Simulation summary

We ran r2SCAN on BiCoS (Pmn2$_{1}$) (remark: without LO-TO splitting) and found that its highest optical phonon frequency at Γ is 325 1/cm.
We ran PBEsol on Ca2VAsO7 (Cm) (-0.5% uniaxial strain along [100]) (remark: without LO-TO splitting) and found that its highest optical phonon frequency at Γ is 917 1/cm.
We ran r2SCAN on Ba4Pt2ZnCuSb4 (Imm2) (remark: without LO-TO splitting) and found that its highest optical phonon frequency at Γ is 182 1/cm.
We ran MACE-MPA-0 (machine-learned potential) on HfNi$_{5}$ (Cmmm) (remark: without LO-TO splitting) and found that its highest optical phonon frequency at Γ is 224 1/cm.
We ran HSE06 on MgZr$_{3}$ (I4/mmm) ((001) plane strained biaxially by -1.5%) (remark: without LO-TO splitting) and found that its highest optical phonon frequency at Γ is 274 1/cm.
We ran rVV10 on Pt$_{3}$S$_{2}$Se$_{2}$Te$_{2}$ (P3m1) (remark: without LO-TO splitting) and found that its highest optical phonon frequency at Γ is 267 1/cm.
When Ag$_{4}$Al$_{3}$ (Immm) ((001) plane strained biaxially by +1%) is calculated with EAM (force field) (remark: doubtful: it relaxed to a cell whose proportions differ from the given one's by over 8%; without LO-TO splitting), the highest optical phonon frequency at Γ is 251 1/cm.
We ran PBEsol on AgBaCaIrN (Imma) (+1% biaxial strain parallel to (001), zero out-of-plane strain) (remark: without LO-TO splitting) and found that its highest optical phonon frequency at Γ is 829 1/cm.
We ran PBEsol on Ni6Ga4AlIn (I4/mmm) (remark: without LO-TO splitting) and found that its highest optical phonon frequency at Γ is 267 1/cm.
We ran PBEsol on SrNi2As2 (I4/mmm) (+3% biaxial strain in the (100) plane, other dimensions held) (remark: without LO-TO splitting) and found that its highest optical phonon frequency at Γ is 234 1/cm.
We ran r2SCAN on Ba$_{3}$Lu$_{4}$O$_{9}$ (R32) ((0001) plane strained biaxially by +1%) (remark: without LO-TO splitting) and found that its highest optical phonon frequency at Γ is 678 1/cm.
We ran PBEsol on ordered Hf$_{0.5}$Zr$_{0.5}$Ge (P4/mmm) (remark: without LO-TO splitting) and found that its highest optical phonon frequency at Γ is 255 1/cm.